DFT results

F⁻-induced Si–Ge bond scission in the SiGe model cluster SiH2F-GeH3 in water, 3 extra explicit H2O, [etchant] = 1 M, associative pathway by ωB97M-V/SMD//B3LYP-D4 (remark: this method missed its lab check; in ωB97M-V/SMD it lies below a neighboring minimum, so is no barrier from that side) => relative free energy of TS2 at 25 °C (Si-O bond formation, separated reactants taken as zero) 40.9 kJ mol⁻¹
Si–O hydrolysis (cluster: Si(OH)2F-OSiH3, model for: SiO2, reagent and solvent: water), associative pathway in pure water, 3 extra explicit H2O by ωB97M-V/C-PCM//B3LYP-D4 (remark: this method missed its lab check; in ωB97M-V/SMD it lies below a neighboring minimum, so is no barrier from that side) => Gibbs energy ΔG of transition state 2 (transfer of hydrogen) relative to the infinitely separated reactants at 25 °C 53.5 kJ mol⁻¹